Calculations on CdTe2 (Pa-3) with r2SCAN+rVV10 yield a volume of 30.8 Å3/atom.